Computed values

compound	space group	theory	minimum first-shell distance around S [angstrom]	first-shell S bond distance (max.) [angstrom]
ZrPtS4	P2/c, monoclinic	PBE+D3(BJ)	2.397	2.587